DFT results

crystal; space group; case; theory; remark; result; expt.
Cs₂LiMnH₆; P-3m1; -; PET-OMat-S (machine-learned potential); -; "shear modulus (Hill average) 11.01 GPa; Young's modulus (Hill average) 27.24 GPa; elastic constant C11 34.33 GPa; elastic constant C12 11.08 GPa; elastic constant C13 2.19 GPa; elastic constant C33 57.18 GPa"; -
WAu₅; P-62m; -; EAM (force field); -; "shear modulus (Hill average) 29.10 GPa; Young's modulus (Hill average) 82.35 GPa; elastic constant C11 205.0 GPa; elastic constant C12 150.6 GPa; elastic constant C13 127.1 GPa; elastic constant C33 237.6 GPa"; -
In4GaP4As; I-4m2; -; MACE-MPA-0 (machine-learned potential); -; "shear modulus (Hill average) 28.40 GPa; Young's modulus (Hill average) 74.48 GPa; elastic constant C11 109.0 GPa; elastic constant C12 31.40 GPa; elastic constant C13 54.25 GPa; elastic constant C33 94.90 GPa"; -
C₂₂H₁₅Br₂O₆P; P1; -; rVV10; -; "shear modulus (Hill average) 4.59 GPa; Young's modulus (Hill average) 12.38 GPa; Poisson's ratio (Hill average) 0.348"; -
Hf4InC3; P63/mmc; -; MACE-MPA-0 (machine-learned potential); -; "shear modulus (Hill average) 121.7 GPa; Young's modulus (Hill average) 299.4 GPa; elastic constant C11 382.0 GPa; elastic constant C12 110.8 GPa; elastic constant C13 90.40 GPa; elastic constant C33 326.1 GPa"; -
HgZn₅Se₄Te₂; P31m; -; SevenNet-l3i5 (machine-learned potential); -; "shear modulus (Hill average) 18.59 GPa; Young's modulus (Hill average) 49.57 GPa; elastic constant C11 74.30 GPa; elastic constant C12 40.21 GPa; elastic constant C13 31.02 GPa; elastic constant C33 92.46 GPa"; -
Hf₂NbWC₄; C2/m; -; SevenNet-0 (machine-learned potential); -; "shear modulus (Hill average) 111.2 GPa; Young's modulus (Hill average) 295.6 GPa; Poisson's ratio (Hill average) 0.329; longitudinal speed of sound in a polycrystal 6.003 km/s; transverse speed of sound in a polycrystal 3.029 km/s; elastic Debye temperature 445.6 K"; -
Sr₃Ca₃Zn₂; Pmm2; -; PET-OMat-S (machine-learned potential); -; "shear modulus (Hill average) 11.54 GPa; Young's modulus (Hill average) 28.42 GPa; energy relative to the Pmma order 0.904 meV/atom; Poisson's ratio (Hill average) 0.231; longitudinal speed of sound in a polycrystal 3.408 km/s; transverse speed of sound in a polycrystal 2.016 km/s"; -
PtCu₆Al₇; P2/m; -; r2SCAN; doubtful; "shear modulus (Hill average) 31.67 GPa; Young's modulus (Hill average) 88.32 GPa; Poisson's ratio (Hill average) 0.395; longitudinal speed of sound in a polycrystal 5.137 km/s; transverse speed of sound in a polycrystal 2.144 km/s; elastic Debye temperature 305.7 K"; -
YHfN2; R-3m; -; PET-OMat-S (machine-learned potential); -; "shear modulus (Hill average) 144.8 GPa; Young's modulus (Hill average) 350.5 GPa; elastic constant C11 386.9 GPa; elastic constant C12 103.3 GPa; elastic constant C13 114.4 GPa; elastic constant C33 377.8 GPa"; -
Pd₆Au₅In; P2/m; -; PBEsol; -; "shear modulus (Hill average) 44.11 GPa; Young's modulus (Hill average) 122.3 GPa; Poisson's ratio (Hill average) 0.387; longitudinal speed of sound in a polycrystal 3.977 km/s; transverse speed of sound in a polycrystal 1.709 km/s; elastic Debye temperature 228.5 K"; -
Ni2BiSbAs2; P21; -; PET-OMat-S (machine-learned potential); -; "shear modulus (Hill average) 37.14 GPa; Young's modulus (Hill average) 98.26 GPa; Poisson's ratio (Hill average) 0.323; longitudinal speed of sound in a polycrystal 4.041 km/s; transverse speed of sound in a polycrystal 2.067 km/s; elastic Debye temperature 258.2 K"; -
La₂FeIr₄Sn₃; P-4m2; -; PET-OMat-S (machine-learned potential); -; "shear modulus (Hill average) 29.20 GPa; Young's modulus (Hill average) 81.22 GPa; elastic constant C11 151.9 GPa; elastic constant C12 99.71 GPa; elastic constant C13 111.7 GPa; elastic constant C33 176.1 GPa"; -
La2Sc2In2O; I4/mmm; -; SevenNet-l3i5 (machine-learned potential); -; "shear modulus (Hill average) 15.67 GPa; Young's modulus (Hill average) 43.48 GPa; elastic constant C11 86.82 GPa; elastic constant C12 68.65 GPa; elastic constant C13 46.71 GPa; elastic constant C33 84.29 GPa"; -
Sr2NiO3Cl; P4/nmm; -; PET-OMat-S (machine-learned potential); -; "shear modulus (Hill average) 38.41 GPa; Young's modulus (Hill average) 94.21 GPa; elastic constant C11 136.9 GPa; elastic constant C12 52.51 GPa; elastic constant C13 35.58 GPa; elastic constant C33 55.89 GPa"; -
FeCo₄Ni₂; R3m; -; SevenNet-0 (machine-learned potential); -; "shear modulus (Hill average) 65.74 GPa; Young's modulus (Hill average) 179.5 GPa; elastic constant C11 334.3 GPa; elastic constant C12 173.9 GPa; elastic constant C13 147.4 GPa; elastic constant C33 399.9 GPa"; -
strontium tungsten oxide (SrWO₄); I4₁/amd; -; r2SCAN; -; "shear modulus (Hill average) 23.76 GPa; Young's modulus (Hill average) 63.93 GPa; elastic constant C11 134.2 GPa; elastic constant C12 25.18 GPa; elastic constant C13 38.86 GPa"; -
Hg3ZnSe2Te2; R3m; on the lattice of Cd3ZnSe2Te2; PET-OMat-S (machine-learned potential); -; "shear modulus (Hill average) 14.44 GPa; Young's modulus (Hill average) 38.92 GPa; elastic constant C11 65.72 GPa; elastic constant C12 31.62 GPa; elastic constant C13 28.40 GPa; elastic constant C33 73.50 GPa"; -
ZrPtS3Se; Pm; -; r²SCAN+rVV10; -; "shear modulus (Hill average) 22.58 GPa; Young's modulus (Hill average) 56.68 GPa; Poisson's ratio (Hill average) 0.255"; -
RbK₂P; P4/mmm; P4/mmm-type order, 67% pairs of dissimilar atoms; SevenNet-l3i5 (machine-learned potential); -; "shear modulus (Hill average) 6.58 GPa; Young's modulus (Hill average) 16.86 GPa; highest zone-centre vibration of the computed cell 162.1 cm⁻¹; energy relative to the Fm-3m order 163.7 meV/atom; Poisson's ratio (Hill average) 0.281; longitudinal speed of sound in a polycrystal 3.152 km/s"; -
ZrSn₂S₄Se₂; Cm; -; PET-OMat-S+D3(BJ) (machine-learned potential); -; "shear modulus (Hill average) 17.28 GPa; Young's modulus (Hill average) 43.75 GPa; Poisson's ratio (Hill average) 0.266"; -
barium metastannate (BaSnO₃); R-3; -; AM05; -; "shear modulus (Hill average) 36.92 GPa; Young's modulus (Hill average) 98.02 GPa; elastic constant C11 178.8 GPa; elastic constant C12 95.84 GPa; elastic constant C13 53.84 GPa"; "BaSnO3 (Pm-3m): shear modulus = 99.9 GPa (ceramic, 298 K, 95% dense); BaSnO3 (cubic, Pm-3m): Young's modulus = 244 GPa (ceramic)"
VCr₇; I4/mmm; at p = 6 GPa; MACE-MPA-0 (machine-learned potential); -; "shear modulus (Hill average) 121.2 GPa; Young's modulus (Hill average) 311.6 GPa; elastic constant C11 390.0 GPa; elastic constant C12 210.5 GPa; elastic constant C13 122.5 GPa; elastic constant C33 482.9 GPa"; -
Pd4PtNi5; C2/m; -; EAM (force field); -; "shear modulus (Hill average) 51.65 GPa; Young's modulus (Hill average) 140.4 GPa; Poisson's ratio (Hill average) 0.359; longitudinal speed of sound in a polycrystal 4.481 km/s; transverse speed of sound in a polycrystal 2.099 km/s; elastic Debye temperature 299.6 K"; -
LaWO₄; I4₁/a; -; PET-MAD-S 1.6 (machine-learned potential); -; "shear modulus (Hill average) 42.50 GPa; Young's modulus (Hill average) 115.4 GPa; elastic constant C11 204.3 GPa; elastic constant C12 148.5 GPa; elastic constant C13 91.24 GPa; elastic constant C33 170.2 GPa"; -
Zn₂Cd₂S₂TeSe; P4/mmm; -; PET-MAD-S 1.6 (machine-learned potential); -; "shear modulus (Hill average) 33.13 GPa; Young's modulus (Hill average) 86.32 GPa; elastic constant C11 109.8 GPa; elastic constant C12 47.35 GPa; elastic constant C13 51.03 GPa; elastic constant C33 144.4 GPa"; -
YZrTaO₆; P-31c; -; PBEsol; -; "shear modulus (Hill average) 74.42 GPa; Young's modulus (Hill average) 192.9 GPa; elastic constant C11 316.4 GPa; elastic constant C12 151.8 GPa; elastic constant C13 105.0 GPa"; -
LuRu2GaC; Cmcm; -; PET-OMat-S (machine-learned potential); -; "shear modulus (Hill average) 71.63 GPa; Young's modulus (Hill average) 185.9 GPa; Poisson's ratio (Hill average) 0.297; longitudinal speed of sound in a polycrystal 4.947 km/s; transverse speed of sound in a polycrystal 2.656 km/s; elastic Debye temperature 358.0 K"; -
Fe₃CoSi₄; R3; -; MACE-MPA-0 (machine-learned potential); -; "shear modulus (Hill average) 134.1 GPa; Young's modulus (Hill average) 330.7 GPa; elastic constant C11 379.1 GPa; elastic constant C12 108.1 GPa; elastic constant C13 119.8 GPa; elastic constant C33 403.6 GPa"; -
CsBiTe2; R3m; -; r2SCAN; -; "shear modulus (Hill average) 14.05 GPa; Young's modulus (Hill average) 35.76 GPa; elastic constant C11 42.14 GPa; elastic constant C12 16.78 GPa; elastic constant C13 17.71 GPa"; -
Zr₆CuSn; Pm-3; -; PET-OMAD-S (machine-learned potential); -; "shear modulus (Hill average) 38.78 GPa; Young's modulus (Hill average) 103.1 GPa; elastic constant C11 186.4 GPa; elastic constant C12 57.66 GPa; elastic constant C44 27.28 GPa; Poisson's ratio (Hill average) 0.329"; -
RbKHfCl₆; I-4; -; r2SCAN; -; "shear modulus (Hill average) 5.19 GPa; Young's modulus (Hill average) 13.73 GPa; elastic constant C11 23.62 GPa; elastic constant C12 6.08 GPa; elastic constant C13 9.54 GPa"; -